Calculated properties

With rev-vdW-DF2, we obtain for CH₃N(CH₃)CHCN(CH₃)CH₃_ads on cobalt (0001) a shortest N-Co distance (adsorbate N, surface Co) of 2.06 Å, a shortest C-Co distance (adsorbate C, surface Co) of 1.93 Å, a r_max(C–N), adsorbate-internal bonds of 1.49 Å and a C–C bond length in the adsorbate of 1.42 Å.